Calculated properties

## (11-20) Co4 Ir1 Ni3 surface (space group P3m1), 5.1 Å film
MACE-MPA-0 (machine-learned potential) results
surface energy γ: 2.44 J m⁻²

## C1 Mo1 V1 (space group Pca21), B atom occupying a C lattice site, 1 in 8
r2SCAN results
electronic density of states near the Fermi level (within about 0.4 eV): 0.508 states/eV per atom

## Sn4Ge3C (space group Cm)
PBEsol results
formation energy from the elements: 0.33 eV atom⁻¹

## (1 0 0) Ag2 Ca3 surface (space group P4/mbm), 12.0 Å film
r2SCAN+SOC results
surface energy γ: 0.69 J m⁻²

## O3-NiO2
HSE06+D3 results
a-axis lattice constant: 2.761 Å
c lattice constant: 13.73 Å
mass density: 4.984 g/cm^3
⟨d_NN⟩: 1.846 Å
average interlayer spacing: 4.575 Å

## As2 Cs2 P1 (space group Fmmm)
PBEsol results
V/N: 37.6 Å3/atom

## (11-20) C1 Ge5 Si4 surface (space group R3m), 5.7 Å film
HSE06 results
remark: doubtful: it includes the strain energy of another functional's geometry
surface energy γ: 0.86 J m⁻²

## Ba6GaBi2 (space group P-62m)
HSE06 results
electronic density of states near the Fermi level (within about 0.4 eV): 0.846 states/eV per atom

## TlInTiF6 (space group Cm), neutral F vacancy (site 3 of 4), 36-atom cell
HSEsol results
computed largest E_g near the Fermi energy: 2.366 eV
computed ε(lowest unoccupied) − ε(highest occupied): 0.743 eV
cell spin magnetic moment: 1 μ_B
largest atomic spin magnetic moment: 0.710 μ_B

## Au1 Ni2 Pd3 Zn6 (space group I4mm)
r2SCAN results
remark: doubtful
electronic density of states near the Fermi level (within about 0.4 eV): 0.274 states/eV per atom

## ZrFeRhGa (space group F-43m), neutral Fe vacancy, 32-atom cell
r2SCAN results
electronic density of states near the Fermi level (within about 0.4 eV): 0.323 states/eV per atom

## (11-20) Ni1 S6 Ti3 surface (space group R-3), 8.6 Å film
PBEsol results
workfunction: 5.48 eV

## Hf3 O4 Zr5 (space group Imm2)
r2SCAN results
mass density: 9.244 g/cm^3
⟨d_NN⟩: 2.193 Å
a-axis lattice constant: 6.554 Å
cell length b: 7.661 Å
c lattice constant: 7.552 Å
avg. distance from Zr to its 3 NNs: 2.274 Å

## (11-20) As1 O6 Sb1 Sr1 surface (space group P312), 7.7 Å film
HSEsol results
computed E_gap: 4.02 eV

## P1 V2 (space group Pnma)
r2SCAN-L results
electronic density of states near the Fermi level (within about 0.4 eV): 0.806 states/eV per atom

## Ca2AgGaN (space group P21/m)
r2SCAN+SOC results
remark: doubtful: it includes the strain energy of another functional's geometry
formation energy from the elements: -0.62 eV atom⁻¹

## Ca1 Cd1 I4 (space group C2/m), atomically thin sheet, 1 layer
PET-OMAD-S+D3(BJ) (machine-learned potential) results
cleavage energy E_cl: 0.34 J m⁻²

## Au3InGaSn (space group P21/m), neutral Sn vacancy, 24-atom cell
OFR2 results
electronic density of states near the Fermi level (within about 0.4 eV): 0.343 states/eV per atom

## (0 1 0) Ga1 La2 Pt1 surface (space group P21/m), 13.0 Å film
SG4 results
workfunction: 2.97 eV

## As5 Ga5 In1 Sb1 (space group Pm), neutral Cu interstitial, 24-atom cell
r2SCAN results
maximum displacement of a host atom from its unrelaxed position: 0.223 Å

## 4H-SiC (space group P63mc), As substituting for Si (site 2 of 2), 1 in 16
HSE06 results
remark: doubtful: it includes the strain energy of another functional's geometry
substitution energy E_sub: 3.87 eV

## Rh2 Zn1 (space group I4/mmm)
r2SCAN results
a-axis lattice constant: 2.732 Å
c lattice constant: 10.98 Å
mass density: 10.99 g/cm^3
⟨d_NN⟩: 2.656 Å
closest atom–atom distance: 2.651 Å

## Au1 Pt1 Sn2 Sr1, film, in (100) orientation,, about 9 Å thick (on the ordered crystal's own axes), with In for the outermost Sn
WC results
computed E_gap: 0.00 eV

## Zr3TiN4 (space group I4/mmm), P substituting for N (next to 1 Ti and 5 Zr), 1 in 16
LDA results
electronic density of states near the Fermi level (within about 0.4 eV): 0.410 states/eV per atom